Simulation summary

- Mo2Se2Te4W in P3m1: r²SCAN+rVV10 shifted to the HSE06 gap long-wavelength index of refraction 3.79, optical permittivity ε_opt 14.3, refractive index n (λ = 589 nm) 4.62, Δn (long-wavelength limit) 0.838, double refraction for 589 nm light 1.240, lowest photon energy with direct absorption coefficient α_dir ≥ 1 μm⁻¹ 1.36 eV
- Cu2CdF8 in I422: r²SCAN shifted to the HSE06 gap long-wavelength index of refraction 1.71, optical permittivity ε_opt 2.93, refractive index n (λ = 589 nm) 1.77, Δn (long-wavelength limit) 0.145, double refraction for 589 nm light 0.163, ν_d 18
- AgK2Sb in Cmcm: r²SCAN+rVV10 shifted to the HSE06 gap long-wavelength index of refraction 2.65, optical permittivity ε_opt 7.04, refractive index n (λ = 589 nm) 3.44, Δn (long-wavelength limit) 0.500, double refraction for 589 nm light 0.897, lowest photon energy with direct absorption coefficient α_dir ≥ 1 μm⁻¹ 2.16 eV
- Cs2Hg3S8Sn2 in P-1: r²SCAN+rVV10 shifted to the HSE06 gap long-wavelength index of refraction 2.30, optical permittivity ε_opt 5.30, refractive index n (λ = 589 nm) 2.45, Δn (long-wavelength limit) 0.107, double refraction for 589 nm light 0.141, lowest photon energy with direct absorption coefficient α_dir ≥ 1 μm⁻¹ 2.86 eV
- cubic Br6K2Sn: r²SCAN+rVV10 shifted to the HSE06 gap long-wavelength index of refraction 1.88, optical permittivity ε_opt 3.54, refractive index n (λ = 589 nm) 1.96, lowest photon energy with direct absorption coefficient α_dir ≥ 1 μm⁻¹ 2.75 eV, theoretical E_onset − E_g 0.59 eV, lowest photon energy with direct absorption coefficient α_dir ≥ 10 μm⁻¹ 3.67 eV
- Br6IK in P1: r²SCAN+rVV10 shifted to the HSE06 gap long-wavelength index of refraction 2.29, optical permittivity ε_opt 5.23, refractive index n (λ = 589 nm) 2.55, Δn (long-wavelength limit) 0.214, double refraction for 589 nm light 0.285, lowest photon energy with direct absorption coefficient α_dir ≥ 1 μm⁻¹ 2.70 eV
- CaInF5 in Immm: r²SCAN shifted to the HSE06 gap long-wavelength index of refraction 1.40, optical permittivity ε_opt 1.97, refractive index n (λ = 589 nm) 1.41, Δn (long-wavelength limit) 0.017, double refraction for 589 nm light 0.017, ν_d 86
- O4TaTi in Pc: r²SCAN+U shifted to the HSE06 gap long-wavelength index of refraction 2.22, optical permittivity ε_opt 4.94, refractive index n (λ = 589 nm) 2.35, Δn (long-wavelength limit) 0.090, double refraction for 589 nm light 0.121, lowest photon energy with direct absorption coefficient α_dir ≥ 1 μm⁻¹ 2.51 eV